According to r²SCAN+rVV10 shifted to the HSE06 gap, C18H32O22Y2 in P-1 has a refractive index at 589 nm (at 36° from a) of 1.60, a refractive index at 589 nm (at 31° from c) of 1.76 and a refractive index at 589 nm (at 37° from b) of 2.03.

At the r²SCAN shifted to the HSE06 gap level, ScCsF₄ in Pmmn shows a refractive index at 589 nm (along a) of 1.49, a refractive index at 589 nm (along b) of 1.49 and a refractive index at 589 nm (along c) of 1.52.

At the r²SCAN shifted to the HSE06 gap level, Zn$_{3}$V$_{2}$TeO$_{10}$ in P2$_{1}$/c, monoclinic shows a refractive index at 589 nm (along c) of 1.99, a refractive index at 589 nm (along b) of 2.12 and a refractive index at 589 nm (perpendicular to the bc plane) of 2.13.

According to r²SCAN+U shifted to the HSE06 gap, TaCoSr₃O₇ in Fmm2 has a refractive index at 589 nm (along a) of 2.24, a refractive index at 589 nm (along b) of 2.15 and a refractive index at 589 nm (along c) of 2.09.

According to r²SCAN+rVV10 shifted to the HSE06 gap, MnFeSe$_{2}$ in P$\bar{4}$m2, tetragonal has a refractive index at 589 nm (across c) of 3.26 and a refractive index at 589 nm (along c) of 2.60.

According to r²SCAN+rVV10 shifted to the HSE06 gap, PbSe2 in Pnnm has a refractive index at 589 nm (along a) of 3.76, a refractive index at 589 nm (along b) of 2.06 and a refractive index at 589 nm (along c) of 3.30.

At the r²SCAN shifted to the HSE06 gap level, TlIn$_{2}$NpO$_{8}$ in Cmmm, orthorhombic shows a refractive index at 589 nm (along a) of 2.41, a refractive index at 589 nm (along b) of 2.20 and a refractive index at 589 nm (along c) of 2.35.

According to r²SCAN+rVV10 shifted to the HSE06 gap, USm₂NaS₆ in R3 has a refractive index at 589 nm (across c) of 2.44 and a refractive index at 589 nm (along c) of 2.42.